Calculated properties

compound	space group	case	method	remark	result
alpha′-Ag3In	Pm-3m	(110) surface, ending in half a plane of Ag over AgIn	r2SCAN	-	half the trace of the surface stress tensor (tensile positive) 1.3 N/m
ordered Mg₀.₇₅Zn₀.₂₅O	Pmmm	fluorine-for-oxygen substitution, 2s position, fractional coordinates 0.5, 0, 0.24, optimal growth conditions for forming this defect	r2SCAN with HSE06 band edges	further charges may be stable	formation energy with the Fermi level at midgap 0.33 eV
Pr₃Au₃Bi₄	I-43d	neutral bismuth vacancy, Bi-rich regime	r2SCAN+rVV10	ends as Au on Bi's site beside a vacancy of Au	energy of formation 1.8 eV
4H-silicon carbide	P6₃mc	nickel-for-carbon substitution, Wyckoff position 2a at (0, 0, 0.19), chemical potentials most favourable to the defect	r2SCAN with HSE06 band edges	-	ΔEf(q = +2) with the Fermi energy at the VBM 1.97 eV; ΔEf(q = +1) with the Fermi energy at the VBM 3.50 eV; ΔEf(q = 0) with the Fermi energy at the VBM 5.54 eV; ΔEf(q = -1) with the Fermi energy at the VBM 8.36 eV; ΔEf(q = -2) with the Fermi energy at the VBM 11.60 eV
h-yttrium indium oxide	-	yttrium antisite on the indium site, at the defect's most favorable μ limit	r2SCAN with HSE06 band edges	-	formation energy with the Fermi level at midgap 0.39 eV
BiIrSe	P213	Bi vacancy	r2SCAN with HSE06 band edges	-	(+1/0) thermodynamic transition level above the valence band edge 0.59 eV; (+1/0) thermodynamic transition level below the conduction band edge 0.59 eV; (0/-1) thermodynamic transition level above the valence band edge 0.95 eV; (0/-1) thermodynamic transition level below the conduction band edge 0.22 eV
Tl₅Se₂I	I4/mcm	(1 0 1) surface plane, outermost layer half a plane of Tl, subsurface Se, from the bulk band edges	HSE06	-	ionisation energy 4.1 eV
PbC₁₂N₄H₁₀Br₂	P-1	bromine vacancy, equilibrated with the crystal's decomposition phases	r2SCAN+rVV10 with HSE06 band edges	further charges may be stable	ΔEf(q = +1) with the Fermi energy at the VBM -1.29 eV
Ba₂Ca₂BiSbS	I4mm	(1 0 1) surface plane, outermost layer Ba, subsurface Sb and, on the other side, outermost layer CaS, subsurface Ba and Bi	r2SCAN+rVV10	-	γ_avg 0.66 J/m²; average tensile surface stress (τ11 + τ22)/2 0.4 N/m
FeB-type titanium monosilicide	-	dilute solid solution of calcium	r2SCAN	it replaces Ti; with a chemical potential of -1.54 eV for the replaced atom	heat of solution ΔH_sol from the pure element 0.94 eV
platinum tetrafluoride	Fdd2	fluorine vacancy, crystallographic site 16b, atomic coordinates (0.12, 0.09, 0.78)	r2SCAN with HSE06 band edges	further charges may be stable	(0/-1) thermodynamic transition level above the valence band edge 2.81 eV; (0/-1) thermodynamic transition level below the conduction band edge 0.62 eV
CrSnO4	P21/c	(010) surface, ending in O over O and CrSn	r2SCAN	-	half the trace of the surface stress tensor (tensile positive) 1.7 N/m
ordered Hf₀.₅Zr₀.₅O₂	Pc	defect pair of the oxygen vacancy and a scandium-for-hafnium substitution, alloy in an ordered configuration	PBE0	-	(+2/+1) thermodynamic transition level above the valence band edge 0.80 eV; (+1/0) thermodynamic transition level above the valence band edge 4.46 eV; (0/-1) thermodynamic transition level above the valence band edge 4.66 eV; (-1/-2) thermodynamic transition level above the valence band edge 5.71 eV; (-2/-3) thermodynamic transition level above the valence band edge 5.76 eV
Ni₂SbTe₂	P6₃/mmc	-	r2SCAN+rVV10	-	dNN(Ni–Te) 2.55 angstrom; dNN(Ni–Sb) 2.60 angstrom
alpha-yttrium dicarbide	-	dilute tantalum-for-yttrium substitution	r2SCAN	with a chemical potential of -1.24 eV for the replaced atom	heat of solution ΔH_sol from the pure element 1.91 eV
α-quartz GeO2	P3121	(10-10) surface, ending in Ge over O	r2SCAN	-	theoretical surface gap 2.39 eV